Computed values

Compound, Space group, Theory, Strongest infrared line [cm-1], Strongest infrared line's intensity [km/mol], Total infrared intensity [km/mol], Highest polar longitudinal frequency [cm-1]
Rb3SiF7, P4/mbm, r²SCAN, 714, 1124, 2580, 783